formula & space group & method & result \\
\hline
Nb$_2$BP & #194 & r2SCAN meta-GGA & theoretical density 6.665 g/cm³; mean nearest-neighbour distance 2.361 Å; lattice parameter along the a axis 3.348 Å; c 11.68 Å; mean P-site bond distance (CN = 6) 2.567 Å \\
Cd$_4$SnS$_2$Te$_3$ & #160 & PBEsol+D3(BJ) & calculated VBM–CBM gap 0.33 eV \\